Computed values

r²SCAN run on orthorhombic SrBi₂Ta₂O₉ in Cmc2₁, Ru_Bi (remark: the spin is unsure) finished: unpaired electrons (charge +5) = 0.0, unpaired electrons (charge +4) = 1, unpaired electrons (charge +2) = 3, unpaired electrons (charge +1) = 2, unpaired electrons (charge 0) = 1, unpaired electrons (charge -1) = 0.0
r²SCAN run on TaAl3 in I4/mmm, D022 structure, under a constant hydrostatic pressure of 8 GPa, in shear on (001) along [010], other stresses relaxed, stress and strain counted from the hydrostatic state finished: strain enthalpy (at 1.4% shear strain) = 1.2 meV/atom, strain enthalpy (at 3.5% shear strain) = 7.8 meV/atom, strain enthalpy (at 7% shear strain) = 30.6 meV/atom, strain enthalpy (at 10.5% shear strain) = 67.3 meV/atom, strain enthalpy (at 14% shear strain) = 116.1 meV/atom, strain enthalpy (at 17.5% shear strain) = 174.2 meV/atom
HSE run on monoclinic HfO₂, In_Hf–Sc_Hf, charge -1, spin 1/2, about C1 symmetry, nucleus: Hf with 7 O at 2.05 to 2.25 Å, 2.1 Å from the atom with the most spin (remark: a lower, rearranged state exists) finished: net spin on the atom (in its Voronoi cell) = -0.009 electrons, net s spin on the atom (in its PAW sphere) = -0.001 electrons, net p spin on the atom (in its PAW sphere) = -0.001 electrons, net d spin on the atom (in its PAW sphere) = -0.010 electrons
GGA-PBEsol run on clean (0001) surface of cobalt, band of the Co-Mo stretch of Mo bonded to two Cl, four Co and O (mixed with the motion of the slab's own bonds; symmetric Co-O stretch of O bonded to two Co and Mo; one mode per cell) at the reacting site after the step MoO2Cl2 → MoOCl2* + O*, 0.8 nm² per periodic cell (remark: such values missed their lab check in r2SCAN+rVV10; the product may have lower forms; less sure, as it couples to atoms that were held) finished: harmonic wavenumber = 318 cm-1
harmonic transition-state theory on RPBE//rev-vdW-DF2 run on CH₃CH₂CH₂CH₃* → CH₃CH₂CH₂CH₂* + H* on the Si/Ti-terminated C54-TiSi₂(131) surface (lattice parameters a < b < c) (remark: the barrier may be too low, as DFT didn't follow the whole path; the reactant is unbound in this method, so this means little) finished: log10 of the forward rate constant in s⁻¹ (200 °C) = 3.6, log10 of the forward rate constant in s⁻¹ (300 °C) = 5.1, log10 of the forward rate constant in s⁻¹ (400 °C) = 6.3
r2SCAN+rVV10 run on Si-site In in free-standing WSi₂N₄ single layer (remark: a shallow level, mostly set by the cell's size; depends on the cell's size; such values missed their lab check) finished: transition level above valence band (0/-1) = 0.41 eV, transition level below conduction band (0/-1) = 1.83 eV, transition level relative to the vacuum level (0/-1) = -4.81 eV
RPBE ΔSCF on r2SCAN+rVV10 geometries run on TiN(111) with a complete NH monolayer at the would-be N positions, surface Ti atom (bonded to 3 N, and to O and C of the adsorbate; 0.8 Å above the adsorbate-free surface's top heavy atom) beside intact adsorbed hexafluoroacetylacetone (enol), θ = 1.08 nm⁻² (remark: its lab check passed, but had no case like this; an idealized termination; a bond of the surface opens) finished: core-level Ti 2p3/2 binding-energy shift (relative to the substrate's own line) = 0.48 eV
HSE run on diamond-cubic Ge in Fd3̄m, Sb_Ge–V_Ge, total magnetic moment 1 μB for q = 0 and 2 μB for q = -1 (remark: the spin is unsure; depends on the cell's size; from an extrapolated curve; such values missed their lab check) finished: relaxation energy (charge 0, from the geometry of charge -1) = 0.04 eV, Huang Rhys factor (charge 0, from the geometry of charge -1) = 5.8
r²SCAN run on Ni at the coincidence interface of Cu(111) with Ta-terminated trigonal Ta2N(0001), substituting for Cu 3.2 Å from the interface plane, one solute atom per 0.72 nm², matched at 13:9 surface cells, rotated by 13.9°, Ta2N strained by -1.2% and -1.2% (remark: not checked against measurements; an idealized interface, with no sites tried inside the Ta2N) finished: segregation energy from a substitutional site in bulk Cu (negative if bound) = 0.05 eV
PBE0-D3(BJ)//ωB97X-D3(BJ) run on gaseous CuCl2, name: copper dichloride (remark: the double hybrid and the other functionals disagree) finished: adiabatic electron affinity = 3.97 eV
r²SCAN run on amorphous In-Ga-Zn oxide (In:Ga:Zn = 1:4:1), O atom (bonded to 1 In, 1 Ga and 1 Zn at 1.83 to 2.00 Å), defect-free, quenched sample 7 (remark: such values missed their lab check; a learned potential made the glass) finished: quadrupole coupling C_Q of ¹⁷O = 5.73 MHz, field-gradient asymmetry η = 0.43
r²SCAN run on amorphous oxide with a metal composition of In:Ga:Zn = 2:3:1, O atom (bonded to 3 Ga; 2.89 Å from the defect) at an O vacancy holding one H (charge +1; as H on metal; the missing O was bonded to 2 In and 2 Ga; nearest metals Ga at 1.9 Å, Ga at 2.2 Å, In at 2.4 Å, In at 2.4 Å and Zn at 3.5 Å) (remark: not checked against measurements; a learned potential made the glass; without the cell's charged background, about 0.2 eV higher per unit of positive charge; with the core hole its sign may differ) finished: initial-state O 1s binding-energy shift (relative to its element's mean in the defect-free film) = 0.81 eV, initial-state O 1s binding-energy shift (relative to the same atom without the defect) = 0.03 eV
DD-r2SCAN + one-dimensional multiphonon theory with HSE06 coupling run on wurtzite ZnO in P63mc, Os on Zn's site, net spin 2 μB at charge +2 and 3 μB at charge +1, in a metastable form at charge +2 (remark: a lower electronic state was found; the spin is unsure; from an extrapolated curve; such values missed their lab check badly, and real capture can be far faster) finished: direct multiphonon capture cross-section at 300 K (hole capture at charge +1) = 2.9e-24 cm²
DD-PBE0 on HSE06 geometries run on HfSiO₄ in I4₁/amd, Si_Hf–Y_Hf, charge 0, spin 1/2, about Cs symmetry, nucleus: O with 1 Si at 1.61 Å and 2 Hf at 2.12 to 2.27 Å, 2.7 Å from the atom with the most spin, mean of 2 alike (remark: a lower, rearranged state exists; the sign means little, as η is near 1) finished: quadrupole coupling eQVzz/h of ¹⁷O = 2.74 MHz
r²SCAN run on Ni3Si in Pm-3m, Cu migration by the vacancy mechanism, on Ni's site, paired with a vacancy of Ni finished: Bader charge of Cu (in the lowest state) = -0.02 e, magnetic moment of Cu (in the lowest state) = 0 μB, relaxation volume (in the lowest state) = -2.1 Å³, shortest Cu-Ni distance (in the lowest state) = 2.41 Å, shortest Cu-Si distance (in the lowest state) = 2.46 Å
r²SCAN run on ZrSiO4 in I41/amd, Ni migration by the interstitial mechanism, path: the lowest for long-range travel along one line, charge +2 (remark: the supercell may bias an open shell's anisotropy; not checked against measurements) finished: lowest principal value of the saddle's elastic dipole less the ground state's orientation average (positive if it expands the crystal) = -1.0 eV, middle principal value of the saddle's elastic dipole less the ground state's orientation average (positive if it expands the crystal) = 3.3 eV, highest principal value of the saddle's elastic dipole less the ground state's orientation average (positive if it expands the crystal) = 6.6 eV
HSE run on wurtzite GaN in P63mc, Nb on Ga's site, charge 0, spin 1, about C3v symmetry, nucleus: Ga with 4 N at 1.94 to 1.97 Å, 3.09 Å from the atom with the most spin, mean of 3 alike finished: quadrupole coupling eQVzz/h of ⁶⁹Ga = -5.94 MHz, field-gradient asymmetry η = 0.22, net spin on the atom (in its Voronoi cell) = 0.015 electrons, net s spin on the atom (in its PAW sphere) = 0.005 electrons, net p spin on the atom (in its PAW sphere) = 0.003 electrons, net d spin on the atom (in its PAW sphere) = 0.003 electrons
harmonic transition-state theory on RPBE//rev-vdW-DF2 run on formation of CH₂* and O* from HCHO* on the Mo(110) slab with Cp preadsorbed at a surface density of 2.3 nm⁻², slab cell with a surface area of 1.75 nm² (remark: any barrier to entering the layer is left out) finished: log10 of the reaction probability per collision from the gas (300 °C, if the layer doesn't block it) = 0.0
r2SCAN+rVV10 on rescaled PBEsol geometries run on Al in Fm3̄m, atomic fluorine adsorbed on the (111) surface, F adsorbed at the close-packed B step (triangular microfacet) of unreconstructed stepped (332) with 13.1 Å wide terraces, coordinated to 1 edge Al, one adsorbate every 8.5 Å along the step (remark: not checked against measurements) finished: energy relative to its best terrace site = -0.41 eV
GGA-PBEsol run on Si₀.₅Ge₀.₅(100) with OH on the Si atom and H on the Ge atom of every dimer, alternating sides along the row, band of the symmetric N-C stretch of CH3 bonded to N (3 modes per cell) at the reacting site after the step O-H* + Hf(NMe2)4 → O-Hf(NMe2)3* + HNMe2, 1.2 nm² per periodic cell (remark: not checked against measurements; one random arrangement of the alloy; the product may have lower forms) finished: infrared intensity (per cell, field normal to the surface) = 200 km/mol
harmonic transition-state theory on optB88-vdW//rev-vdW-DF2 run on reaction Ru(CO)4* → Ru(CO)3* + CO* on Ru/Si-terminated CsCl-type RuSi(110) precovered with 5.1 Cl per nm², slab cell with a surface area of 0.97 nm² (remark: the same calculation in rev-vdW-DF2 missed its lab check on clean surfaces' barriers; the layer rearranges into a higher form than its reference, and a lower one may exist; the barrier may be too high, as the path starts above the reactants' lowest state; the saddle has no imaginary mode on a rigid slab; may be too fast, as any rise to the separated fragments isn't counted) finished: log10 of the forward rate constant in s⁻¹ (200 °C) = 4.1, log10 of the forward rate constant in s⁻¹ (300 °C) = 5.5, log10 of the forward rate constant in s⁻¹ (400 °C) = 6.5
DD-PBE0 on HSE06 geometries run on α-Al₂O₃, Y_Al–Hᵢ, charge 0, spin 1/2, about C1 symmetry, nucleus: Al with 6 O at 1.87 to 1.97 Å and 1 H at 1.91 Å, 1.91 Å from the atom with the most spin (remark: this charge is never the stable one; the isotropic part lacks core polarization) finished: isotropic ²⁷Al hyperfine coupling a = -29.7 MHz, axial ²⁷Al hyperfine coupling b (A∥ = a + 2b) = 3.26 MHz
rev-vdW-DF2 run on the reaction Mo((CH3)3CNH)((CH3)3CN)(NH)* → Mo((CH3)3CNH)((CH3)3CN)N* + H* on Mo/N-terminated β-Mo2N(001) finished: N-H distance in the transition state (breaking bond) = 1.41 Å, magnitude of the transition state's imaginary frequency (rigid slab) = 1266 cm-1, net Bader charge on the adsorbate in the transition state = -1.09 e, zero-point correction to the forward barrier = -0.17 eV
r²SCAN run on SiC in F-43m, Al on Si's site at the C core of the 30° Shockley partial, Burgers vector 1/6⟨112⟩, line along ⟨110⟩, glide plane (111), core structure: glide set, with its core atoms paired along the line, one defect per 12.3 Å of line finished: distance from Al to its nearest atom (in the bulk, charge -1) = 1.97 Å, Löwdin charge of Al (in the bulk, charge -1) = 0.82 e
optB86b-vdW run on a parallel bilayer of CdI2-type ZnBr2 on ZrSe2 in AbC CaB stacking, sites lettered from the bottom, anions in capitals, strained to a common lattice (remark: not checked against measurements; sensitive to the choice of valence shells) finished: energy relative to AbC AbC stacking = 70.50 meV per unit cell, interlayer spacing between the facing atomic planes = 3.716 Å
HISS run on interstitial O near the Al₂O₃/Al₀.₂₅Ga₀.₇₅N(0001) interface, 3.8 Å into amorphous Al₂O₃ from interface 1 (Ga face, (0001), of Al₀.₂₅Ga₀.₇₅N against Al₂O₃), bonded to 2 Al + 1 O at charge 0 and to 3 Al at charge -2 (remark: one site in one model; the same calculation in HSE06 missed its lab check) finished: transition level above valence band of Al0.25Ga0.75N (0/-2) = 1.94 eV
r2SCAN+rVV10 run on initially bare ZrN(100), after adsorbing 1.2 Br per nm², reaction 1/2 Br2(g) → Br(surface), 0.84 nm² cell (remark: not checked against measurements) finished: mean reaction energy (from zero up to this coverage) = -3.23 eV
RPBE run on interfacial Si dangling bond with two Si and one Ge neighbours at HfO₂/SiO₂ on Si₀.₇₅Ge₀.₂₅(001) coherently strained to Si, 0.4 Å into the Si0.75Ge0.25 from interface 1, the upper (001) face of Si0.75Ge0.25 against SiO2, total charge 0, reaction: Si-H + H2O → Si-OH + H2 (remark: one path at one site in one model; the products have a lower arrangement; not checked against measurements) finished: reaction energy (final less initial state) = 1.45 eV
LC-ωPBE-D3(BJ)/SMD//B3LYP-D4 run on Hf-N scission by OH⁻ at an oxidized Hf nitride surface (aqueous, cluster model Hf(OH)₃-NHHf(OH)₃), 1 M etchant, +3 explicit H2O, hydrolytic cleavage (remark: this method missed its lab check; the metal has fewer neighbors than in many solids, so may react far more easily than its film; the metal may hold too few waters; ωB97M-V's barriers on metals are below measured ones; forms with a further bridge, which can be much lower, were left out) finished: Gibbs energy barrier at 25 °C (largest rise from the reactants or any minimum reached first) = 63.0 kJ/mol, log10 of the Eyring rate per bond in s⁻¹ (25 °C, 1 mol/L of etchant) = 1.7
r2SCAN+rVV10//rev-vdW-DF2 run on cyclo[CCH₂CHCHCCH₂CHCH](ads) + O(ads) → cyclo[CCH₂CHCHCCHCHCH](ads) + OH(ads) on Rh(100) (remark: the same calculation in rev-vdW-DF2 missed its lab check; a lower path, on which other bonds change too, may exist) finished: activation barrier from the separately adsorbed reactants = 1.14 eV
r2SCAN + Landauer transport run on Mn replacing Si at the Σ = 5 (310)[001] symmetrical tilt grain boundary in C1 (fluorite) CoSi₂, solute coverage 1.12 atoms/nm² (remark: this method missed its lab check on pure metals' clean boundaries; a lower structure may exist; what a magnetic solute adds depends strongly on the functional; may not be converged) finished: specific resistance of one spin channel alone (spin up) = 5.18 fΩ m², specific resistance of one spin channel alone (spin down) = 5.11 fΩ m²
r²SCAN run on NiAl in Pm3̄m, additional atom of aluminum, kick-out configuration on an Ni site (remark: a host atom left its site as it relaxed; may depend on the cell's size) finished: relaxation volume (216-site supercell) = 26.4 Å³, distance from the defect atom to the nearest Ni atom = 2.25 Å, Bader charge of the Al defect atom = 0.93 e